DFT results

Q: What does r²SCAN+D3(BJ)-ATM give for ZrScGe in P4/nmm?
A: The E_form is -0.78 eV/atom.

Task: estimate the DFT (LDA) result for BiLaK2Se4 in P2/m (remark: doubtful: it includes the strain energy of another functional's geometry).
Answer: E_form -1.29 eV/atom